Calculations on the silicon–zirconium complex (Si_Al–Zr_Al) in aluminum nitride (charge 0, spin 1, about C1 symmetry, nucleus: Zr with 5 N at 2.12 to 2.67 Å, part of the defect and with the most spin) with DD-PBE0 on HSE06 geometries yield an integrated spin magnetization in the atom's Voronoi volume of 1.058 electrons. With r2SCAN+rVV10, we obtain for the band of the O-H stretch of OH bonded to Si (one mode per cell) at the reacting site after the step O-HfCl3* + tBuOH → O-HfCl2(OtBu)* + HCl (earlier: HfCl4 binds at O-H and loses Cl as HCl) on α-cristobalite SiO2(101) with 4.9 single silanols per nm² (1.6 nm² cell) (remark: such values missed their lab check in r2SCAN+rVV10; the product may have lower forms) an ω_harm of 3814 1/cm, a Morse estimate of the anharmonic vibrational wave number of 3626 1/cm and an ω_harm (D in place of H) of 2778 1/cm. With r2SCAN with half a core hole, we obtain for an O atom (neighbours Zn at 1.81 Å (which has 3 O), Ga at 1.86 Å (4 O), Zn at 1.99 Å (4 O); 2.44 Å from the defect) at an O vacancy (charge +2; the missing O was bonded to 1 Ga and 3 Zn; nearest metals Ga at 2.1 Å, Zn at 2.4 Å, Zn at 2.4 Å, Zn at 2.6 Å and Zn at 3.3 Å) in amorphous Ga-Zn oxide (Ga:Zn = 1:2) (1 eV broadening, energy scale calibrated to ZnO's measured peak) (remark: such values missed their lab check; a learned potential made the glass; includes a lasting rearrangement of the glass) an O K-edge absorption onset at a cross section of 0.25 Mb of 531.52 eV, a center of mass of the O K-edge XAS spectrum between 528 and 548 eV of 538.91 eV, a location of the 1st of 3 maxima in the O K-edge absorption cross-section of 536.7 eV, an E_peak (O K-edge XAS, 2nd of 3 peaks) of 544.1 eV and a hν at O K-edge XAS peak 3 of 3 of 546.4 eV. With one-shot HSE06 on r2SCAN+rVV10 orbitals and geometries, we obtain for a free-standing (100) film of 8 cation layers cut from tetragonal (P42/nmc) Hf0.5Zr0.5O2 (indexed on a 3.6 × 3.6 × 5.2 Å cell, Hf and Zr in alternate planes, at -3% biaxial strain, bare) (remark: not checked against measurements; the film left that phase as it relaxed, and what it became depends on the search; the k-mesh can miss a band edge) a mean ionization potential (IP) of the top and bottom surfaces of 6.84 eV and a χ (mean of both faces) of 1.90 eV. With HSE06 on r2SCAN geometries, we obtain for an O vacancy holding one H (charge 0; as H on metal; the missing O was bonded to 2 Ga and 1 Zn; nearest metals Ga at 1.8 Å, Zn at 2.0 Å, Ga at 2.4 Å, Ga at 2.6 Å and Zn at 3.2 Å) in amorphous Ga-Zn oxide (Ga:Zn = 2:1) (remark: not checked against measurements; a learned potential made the glass; it may ionize in a larger cell; this form is never the stable one in HSE06) a square root of the second central moment of the full EPR spectrum due to In, Ga and H hyperfine interactions of 99.6 mT, a second-moment width √M2 of the full In, Ga and H ESR hyperfine envelope omitting the nucleus with the largest share of M2 of 4.7 mT and an unpaired-spin participation ratio relative to the cell size (about 170 atoms) of 0.035. With RPBE, we obtain for interstitial B at the Σ5 (310)[001] symmetric tilt grain boundary in fcc Cu (one B atom per 0.20 nm² of boundary, pulled along its normal at 0 K with the lateral lattice held, 40-site bicrystal 3.6 Å across at its narrowest with boundaries 12 Å apart, strain counted from the clean bicrystal's length, tension positive) a normal stress σn (ε = 0%) of -1.8 GPa, a normal stress σn (ε = 3%) of 2.6 GPa, a normal stress σn (ε = 6%) of 6.3 GPa, a normal stress σn (ε = 9%) of 9.4 GPa, a normal stress σn (ε = 12%) of 11.4 GPa and a normal stress σn (ε = 15%) of 13.2 GPa. With transition-state theory on RPBE//r2SCAN+rVV10, we obtain for the reaction H* + H* → H2(g) (recombinative desorption) at neighbouring atoms of two dimers in one row (Ge-H and Ge-H) on otherwise clean Ge(001)-2×1, with one Ga atom as the first atom's partner in its dimer (2.56 nm² cell) (remark: r2SCAN+rVV10 missed its lab check on barriers) a log₁₀ of the first-order rate constant for barrier crossing at 300 °C, in s⁻¹ of 2.1, a log₁₀ of the first-order rate constant for barrier crossing at 400 °C, in s⁻¹ of 3.8 and a log₁₀ of the first-order rate constant for barrier crossing at 500 °C, in s⁻¹ of 5.0. Calculations on Si on Ga's site with added H near the interface of Al2SiO5 on GaN(0001) (3.5 Å inside GaN from interface 1, Al2SiO5/GaN on the (0001) Ga face) with r²SCAN (remark: one site in one model; the passivant doesn't stay bonded at the defect; not checked against measurements) yield a passivation reaction energy relative to H2 molecules, with the Fermi level at GaN midgap (negative if exothermic) of 1.29 eV. Calculations on a Cl atom (bonded to Zr; one of 2 alike) of intact adsorbed ZrCl4 on clean p(2×2)-reconstructed Si0.5Ge0.5(100) surface with asymmetric dimers (coverage = 0.82/nm2) with r2SCAN+rVV10 (remark: one random arrangement of the alloy) yield a r(Cl-Zr) of 2.34 Å and a height along the surface normal, measured from the adsorbate-free slab's topmost heavy atom of 3.5 Å. With GGA-PBEsol, we obtain for a zirconium-on-boron substitution in cubic boron nitride (electrically neutral, paramagnetic with 1 unpaired e⁻) (remark: from a small supercell, whose images affect the defect strongly; the force constants are rough; sensitive to a small gap between the defect's levels) a Zr–N stretching force constant for the 2 nearest N neighbors of 30.1 eV/Å² and a k_stretch(Zr–N) for the 3rd–4th nearest N of 23.7 eV/Å². Calculations on an O atom (bonded to 2 In and 2 Zn; 3.25 Å from the defect) at an O vacancy holding one H (charge +1; as H on metal; the missing O was bonded to 1 In, 1 Ga and 1 Zn; nearest metals Ga at 1.7 Å, Zn at 1.8 Å, In at 2.3 Å, Zn at 3.4 Å and In at 3.5 Å) in amorphous In-Ga-Zn-O (In:Ga:Zn = 5:1:3) with HSE06 on r2SCAN geometries (remark: such values missed their lab check; a learned potential made the glass) yield a C_Q(¹⁷O) of -1.58 MHz. Calculations on an iridium-on-titanium substitution in rutile titanium dioxide (charge +3, spin 1, about D2h symmetry, nucleus: O with 1 Ir at 1.88 Å and 2 Ti at 2.09 Å, 1.88 Å from the atom with the most spin, mean of 4 alike) with PBEsol on HSE06 geometries (remark: the ground state is unsure) yield a ¹⁷O isotropic hyperfine coupling constant of -2.92 MHz, a uniaxial hyperfine constant b of the oxygen-17 nucleus (A∥ = a + 2b) of 8.02 MHz, a ¹⁷O quadrupole coupling constant of -3.04 MHz and an integrated spin magnetization in the atom's Voronoi volume of 0.203 electrons.